With hybrid DFT (HSE06), we obtain for tetragonal ScRhAu$_2$ (P4/mmm, no. 123) (-3% [110] uniaxial strain) a mean atomic volume of 16.4 A^3/atom.
With DFT-LDA, we obtain for tetragonal RuIr$_2$CuAl$_4$ (P4mm, no. 99) an electronic density of states near the Fermi level (within about 0.2 eV) of 0.237 states/eV per atom.